## orthorhombic Nb1 O4 Sc1 in #65
DFT (PBE) results
electron effective mass m*: 0.87 m0

## rhombohedral In1 O3 Sc1 in #161
DFT (PBE) results
hole effective mass mh* harmonically averaged over directions: 1.798 m0
G_VRH: 68.12 GPa
E_VRH: 179.2 GPa
stiffness matrix element C11: 274.7 GPa
stiffness matrix element C12: 138.2 GPa